## Ti self-diffusion in bulk hcp Ti
r2SCAN meta-GGA results
remark: this method missed its lab check; not relaxed in its magnetic state
migration barrier of the Ti vacancy: 0.56 eV

## amorphous InGaZnO4, Ga atom (bonded to 5 O at 1.84 to 2.16 Å), defect-free, quenched sample 6
r2SCAN with semicore states results
remark: such values missed their lab check; a learned potential made the glass
⁷¹Ga QCC (C_Q): -25.3 MHz

## a-InGaZnO (In:Ga:Zn = 3:1:1), O atom (bonded to 2 In and 1 Ga; to 2 In and 2 Ga without the defect; 3.35 Å from the defect) at an O vacancy (charge 0; the missing O was bonded to 2 In and 1 Zn; nearest metals In at 2.0 Å, Zn at 2.1 Å, In at 2.6 Å, In at 2.7 Å and Ga at 3.4 Å)
r2SCAN meta-GGA results
remark: such values missed their lab check; a learned potential made the glass; it may ionize in a larger cell
oxygen-17 quadrupolar coupling C_Q: 4.46 MHz
quadrupolar asymmetry: 0.62

## the reaction RhCl(PF3)* → Rh(PF3)* + Cl* on Si-terminated MnP-type RhSi(011) (axes b < a < c)
r2SCAN+rVV10//rev-vdW-DF2 results
remark: this method puts whole depositions too far uphill
reaction energy E_rxn, non-interacting separate adsorbates: -0.12 eV

## free-standing (110) slab of tetragonal (P42/nmc) Hf0.5Zr0.5O2 with 6 cation layers, indices in the a, b, c = 3.6, 3.6, 5.2 Å setting, Hf/Zr alternating plane by plane, after adsorption of 1 HCl per side per 26 Å² cell
PBEsol on r2SCAN+rVV10 geometries results
remark: not checked against measurements
E_rel of the parent crystal (reference: bulk monoclinic P21/c): 106.6 meV per cation

## amorphous In-Zn oxide (In:Zn = 1:2), O atom (neighbours Zn at 1.91 Å (which has 4 O), Zn at 2.00 Å (4 O), In at 2.21 Å (6 O), In at 2.48 Å (7 O); 2.75 Å from the defect) with the most spin in its sphere at interstitial H (charge 0; as H on metal; nearest metals Zn at 1.7 Å, Zn at 1.8 Å, Zn at 2.9 Å, In at 3.1 Å and Zn at 3.2 Å)
r2SCAN meta-GGA results
remark: a learned potential made the glass; this form is never the stable one in HSE06
spin-up minus spin-down s-electron count in the atomic PAW sphere: 0.004 electrons
p-orbital spin population in the atom's PAW sphere: 0.162 electrons

## monoclinic polymorph of HfO2 (space group P21/c), no applied stress or strain
r2SCAN meta-GGA results
shortest cell edge in the pseudocubic setting: 5.113 Å
intermediate edge length of the pseudocubic cell: 5.182 Å
length of the longest pseudocubic cell edge: 5.295 Å

## β-silicon nitride (space group P6_3/m, No. 176), complex of substitutional Ge on the Si site and substitutional B on the Si site (Ge_{Si}–B_{Si}), charge -1, atom: N with 1 B at 1.58 Å, 1 Si at 1.71 Å and 1 Ge at 1.81 Å, 1.6 Å from the defect
HSE06 ΔSCF on r2SCAN geometries results
remark: such values missed their lab check
N 1s XPS chemical shift vs. the equivalent site in the defect-free crystal: -0.93 eV
N 1s XPS chemical shift vs. the mean of all nitrogen sites in the defect-free crystal: -1.23 eV

## amorphous SiO2 surface bearing 4.1 OH groups per nm², reaction O-H* + SiH2(NEt2)2 → O-SiH2(NEt2)* + HNEt2 (SiH2(NEt2)2 = bis(diethylamino)silane), in-plane cell area 1.45 nm², pressure of the gas 10 Pa
transition-state theory on HSE06-D3(BJ)//r2SCAN+rVV10 results
remark: not checked against measurements; one patch of a glass that a learned potential made; the reference surface relaxed to a lower form; the slab has a lower form
250 °C desorption rate constant of the gaseous product, as log10(k/s⁻¹): 12.6

## gas-phase reaction AlH3(NEtMe2) + NH3 → AlH2(NH2)(NEtMe2) + H2
ωB97M(2)//PBE0-D3(BJ) results
remark: not checked against measurements
ΔH_rxn at 298 K: -63.6 kJ mol⁻¹

## a-InGaZnO (In:Ga:Zn = 4:2:3), Ga atom (bonded to 4 O at 1.79 to 1.87 Å), non-defective cell, melt-quench realization 4
LAK on r2SCAN geometries results
remark: such values missed their lab check; a learned potential made the glass
⁷¹Ga QCC (C_Q): 16.6 MHz

## bare (111)-oriented rhodium surface, ordered monolayer of the thiol C18H38S (R-SH → RS* + ½ H2, R = octadecyl)
rev-vdW-DF2 results
remark: not checked against measurements; a small difference, which magnifies errors
grafting energy per additional molecule between grafting densities of 4.02 and 4.60 nm⁻² (negative = favourable): -2.8 eV
grafting energy per additional molecule between grafting densities of 4.60 and 5.36 nm⁻² (negative = favourable): -2.1 eV